Computed values

Crystal; Space group; System; Theory; Remark; Result
monoclinic ordered Sb₂S₀.₅Te₂.₅; Cm, #8; nanosheet, 2 ML; LDA; doubtful; electron affinity 4.43 eV
hexagonal Mo1 Nb1 Se8 Ta2; P6̄m2, #187; neutral V_{Se} center (site 2 of 4), pure-element reservoirs, 36-atom supercell; HSE06; doubtful: it includes the strain energy of another functional's geometry; defect formation energy 2.40 eV
In1 Rh2 Ta2; -; (001)-oriented slab, approximately 8 Å thick, indexed in the unit cell of the ordered structure; MS-PBEl; -; work function 4.45 eV
trigonal La2 O6 U1 (112̄0) surface; P3̄m1, #164; thickness t = 5.9 Å; HSE06; -; theoretical band gap 3.63 eV
hexagonal zinc telluride (ZnTe); P6₄22, #181; Rh_{Zn} center, 1 of 12 replaced; rVV10; doubtful: the moment doesn't fit the electron count, so bands are partly filled on this k-mesh; theoretical gap between filled and empty levels 0.000 eV
NiCdF6; R-3; neutral Ni vacancy, 32-atom cell; PBEsol; -; "net spin moment of the cell 4 μB; largest spin moment on one atom 0.715 μB"
Zr3NbC2N2; P-6m2; -; PBEsol; -; density of states within about 0.4 eV of the Fermi level 0.308 states/eV per atom
tetragonal Ba1 In2 Te4 (101) surface; P4/nbm, #125; thickness t = 5.4 Å; HSE06; -; "mean distance to the nearest neighbour 2.877 Å; distance between the film's outermost nuclei 3.845 Å; shortest distance between two atoms 2.754 Å"